Calculated properties

Compound & Case & Method & Remark & Intrinsic-atomic-orbital (IAO) charge of Ga (ground state) [e] \\
\hline
epitaxial Al0.25Ga0.75N on GaN(0001) with no misfit strain relaxation & Ga atom (bonded to 3 N at 1.93 to 1.94 Å; 2.0 Å from the defect's centre; 1.6 Å into the GaN from the interface at the N face (000-1) of GaN) at an N vacancy (charge +1; 0.9 Å into the GaN from the interface at the N face (000-1) of GaN) in a stack & HSE06 & one small model of the interface; the alloy is an ordered stand-in & 0.68 \\
a-Al2O3/(-201) β-Ga2O3 heterostructure & Ga atom (bonded to 3 O at 1.78 to 1.81 Å and 1 F at 1.95 Å; bonded to the added F; 0.5 Å into the β-Ga2O3 from the interface) at an O vacancy with added F (charge +1; 1.1 Å into the β-Ga2O3 from the interface) in a stack & HSE06 & one small model of the interface; the glass has partly ordered & 1.20 \\
a-HfO2/a-In3GaZn2O8 stack & Ga atom (bonded to 6 O at 1.95 to 2.05 Å; 4.0 Å into the amorphous In3GaZn2O8 from the interface) in a stack & HSE06 & one small model of the interface & 1.03 \\
Si3N4/GaN(1-100) & Ga atom (bonded to 1 H at 1.59 Å and 3 N at 1.94 to 1.95 Å; 0.9 Å into the GaN from the interface) in a stack & HSE06 & one small model of the interface & 0.76 \\
SiO2 on the polar planes of Al0.25Ga0.75N & Ga atom (bonded to 1 H at 1.53 Å and 3 N at 1.97 to 1.99 Å; 0.7 Å into the Al0.25Ga0.75N from the interface at the metal face (0001) of Al0.25Ga0.75N) in a stack & HSE06 & one small model of the interface & 0.67 \\
a-SiO2/(010) β-Ga2O3 heterostructure & Ga atom (bonded to 4 O at 1.76 to 1.94 Å; at the interface) in a stack & HSE06 & one small model of the interface & 1.19 \\
Al2O3 on GaN(0001) & Ga atom (bonded to 1 O at 1.90 Å and 3 N at 1.94 to 1.95 Å; 0.9 Å into the GaN from the interface at the Ga face (0001) of GaN) in a stack & HSE06 & one small model of the interface; the glass has partly ordered & 0.94 \\
HfO2 on Ga-terminated GaAs(001) & Ga atom (bonded to 2 O at 1.82 to 1.88 Å and 2 As at 2.39 to 2.42 Å; 0.8 Å into the GaAs from the interface) in a stack & HSE06 & one small model of the interface & 0.62 \\
Al2O3 on As-terminated In0.5Ga0.5As(001) & Ga atom (bonded to 3 As at 2.57 to 2.81 Å; 2.7 Å from the defect's centre; 2.4 Å into the In0.5Ga0.5As from the interface) at O on As's site with added H (charge 0; 4.4 Å into the In0.5Ga0.5As from the interface) in a stack & HSE06 & one small model of the interface; the alloy is an ordered stand-in & -0.12 \\
overlayer of Al2O3 on (001)-oriented GaAs terminated by gallium atoms & Ga atom (bonded to 4 As at 2.45 to 2.47 Å; 9.0 Å into the GaAs from the interface) in a stack & HSE06 & one small model of the interface & 0.08 \\